{"formula": "Ag grain-boundary diffusion in fcc Cu along the Σ5 (310)[001] symmetric tilt boundary", "xc": "DFT (PBEsol)", "remark": "the same calculation in r2SCAN missed its lab check", "energy of Ag in the substitutional position above its ground-state configuration there [eV]": 0.00, "energy difference between the substitutional Ag–vacancy pair on Cu sites and the most stable state of Ag there [eV]": 0.61, "E(Ag interstitial or interstitialcy) − E(most stable Ag state there) [eV]": 0.26}